SCAN+rVV10 predicts that the (100) surface of Zr2N2O (C2/m) (15.6 Å film) (remark: doubtful: it includes the strain energy of another functional's geometry) has a surface energy σ of 1.9 J m-2.
PET-OMAD-S (machine-learned potential) gives orthorhombic TiPSe(100) (#71) (10.0 Å film) a surface energy σ of 1.2 J m-2.
DFT-PBEsol predicts that the (010) surface of Cs2BaCd2Te4 (C2/m) (9.4 Å film) has a surface energy σ of 0.4 J m-2.
DFT (LDA) gives tetragonal AgCu<sub>5</sub>(110) (#123) (5.6 Å film) (remark: doubtful: it includes the strain energy of another functional's geometry) a surface energy σ of 2.1 J m-2.
GAM gives the (100) surface of Ni2AuZn (Pmmn) (8.5 Å film) (remark: doubtful: it includes the strain energy of another functional's geometry) a surface energy σ of 1.2 J m-2.
HISS gives the (110) surface of IrPdCuGa (F-43m) (10.6 Å film) (remark: doubtful: it includes the strain energy of another functional's geometry) a surface energy σ of 1.8 J m-2.
DFT-r2SCAN gives orthorhombic CuPtSb(010) (#64) (12.0 Å film) a surface energy σ of 0.9 J m-2.
BEEF-vdW predicts that tetragonal PdFeOTe(101) (#129) (3.5 Å film) (remark: doubtful: it includes the strain energy of another functional's geometry) has a surface energy σ of 0.4 J m-2.
PET-OMat-S (machine-learned potential) gives tetragonal FeCo<sub>8</sub>(100) (#139) (7.4 Å film) a surface energy σ of 2.6 J m-2.
vdW-DF2 gives cubic Nb(111) (#227) (11.0 Å film) (remark: doubtful: it includes the strain energy of another functional's geometry) a surface energy σ of 2.0 J m-2. Experiment gives Nb (Im-3m) a mean surface energy of 2.1 J/m² (high temperature, printed temperature unit doubtful).
DFT-r2SCAN predicts that tetragonal MnFe<sub>2</sub>Pt<sub>2</sub>Ni(110) (#123) (7.6 Å film) (remark: not the ground state; doubtful: it includes the strain energy of another functional's geometry) has a surface energy σ of 2.0 J m-2.
DFT-r2SCAN gives monoclinic Pd<sub>5</sub>Sn(010) (#12) (8.0 Å film) a surface energy σ of 1.5 J m-2.
DFT-r2SCAN predicts that orthorhombic Pt<sub>6</sub>Cu<sub>5</sub>As(001) (#71) (5.9 Å film) has a surface energy σ of 2.1 J m-2.
DFT-HSE06 gives tetragonal FrLiMgTe<sub>2</sub>(100) (#119) (11.5 Å film) a surface energy σ of 0.4 J m-2.
DFT (LDA) gives tetragonal CaRhBi<sub>2</sub>(100) (#129) (9.0 Å film) (remark: doubtful: it includes the strain energy of another functional's geometry) a surface energy σ of 0.8 J m-2.
MACE-MPA-0 (machine-learned potential) predicts that orthorhombic Mn<sub>3</sub>Fe<sub>2</sub>Co(010) (#35) (7.9 Å film) has a surface energy σ of 2.4 J m-2.
HSE12+SOC predicts that tetragonal HfZrMoZn(110) (#99) (9.5 Å film) (remark: doubtful: it includes the strain energy of another functional's geometry) has a surface energy σ of 2.1 J m-2.
SevenNet-0 (machine-learned potential) gives tetragonal Li<sub>2</sub>HgSiSe<sub>4</sub>(100) (#121) (14.3 Å film) a surface energy σ of 0.3 J m-2.
r²SCAN+SOC predicts that trigonal HfTi<sub>2</sub>MoN<sub>4</sub>(11-20) (#164) (7.3 Å film) (remark: doubtful: it includes the strain energy of another functional's geometry) has a surface energy σ of 2.3 J m-2.
HSE12 predicts that orthorhombic NbPtSi(001) (#62) (7.4 Å film) (remark: doubtful: it includes the strain energy of another functional's geometry) has a surface energy σ of 2.5 J m-2.
DFT-r2SCAN predicts that the (110) surface of Ru2NiAl2 (I4mm) (8.3 Å film) has a surface energy σ of 2.1 J m-2.
SevenNet-0 (machine-learned potential) predicts that orthorhombic La<sub>3</sub>Co(001) (#62) (9.7 Å film) has a surface energy σ of 0.6 J m-2.
DFT-r2SCAN gives the (100) surface of HfCoGe (Pnma) (9.6 Å film) a surface energy σ of 2.3 J m-2.
DFT-r2SCAN gives monoclinic YHOSe(010) (#11) (11.8 Å film) a surface energy σ of 0.7 J m-2.
DFT-HSE06 predicts that trigonal Mg<sub>2</sub>NiO<sub>3</sub>(11-20) (#164) (4.5 Å film) (remark: doubtful: the run may have ended in a false, metastable or unconverged electronic or spin state) has a surface energy σ of 2.5 J m-2.
EAM (force field) gives tetragonal PtPd<sub>8</sub>(001) (#139) (7.8 Å film) a surface energy σ of 1.7 J m-2.
DFT-HSE06 gives the (11-20) surface of RuNi2Cu2 (R-3m) (7.7 Å film) (remark: doubtful: it includes the strain energy of another functional's geometry) a surface energy σ of 2.2 J m-2.
DFT-PBEsol gives trigonal In<sub>2</sub>AlN<sub>3</sub>(11-20) (#164) (7.9 Å film) a surface energy σ of 1.8 J m-2.
DFT-r2SCAN gives the (11-20) surface of Eu2PBr (R-3m) (8.4 Å film) (remark: doubtful: it includes the strain energy of another functional's geometry) a surface energy σ of 0.8 J m-2.
DFT-HSE06 predicts that orthorhombic Mg<sub>4</sub>La<sub>2</sub>PtAg(110) (#38) (3.9 Å film) (remark: doubtful: it includes the strain energy of another functional's geometry) has a surface energy σ of 0.9 J m-2.
AM05 predicts that the (100) surface of NbTe4 (P4/mcc) (19.5 Å film) has a surface energy σ of 0.1 J m-2.
MACE-MPA-0 (machine-learned potential) gives the (110) surface of Fe6Co (I4/mmm) (5.9 Å film) a surface energy σ of 2.4 J m-2.